Simulation summary

We ran r2SCAN+U on hexagonal Cu3Co4AuO8 (P-6m2) (temperature: 300) and found that its r²SCAN+U Boltzmann transport lattice thermal conductivity κ_lat along [001] at 300 K is 41.40 W/(m K).

We ran r2SCAN+rVV10 on a (100)-oriented surface of cubic PbTe2 (Pa-3) and found that its ionisation energy is 4.44 eV.

When a (01-13)-oriented surface of trigonal Y3N2S (P-3m1) is calculated with r2SCAN, the surface energy σ is 1.19 J/m².

When orthorhombic LiCaSb (Pnma) is calculated with r2SCAN, the ρ is 3.80 g cm⁻³, the E_compound − E_competing phases is -85 meV atom⁻¹ and the E_coh per atom is 3.18 eV per atom.